When GeP [Cmmm] is calculated with r2SCAN+D4, the net magnetization is 0.0 μB per atom.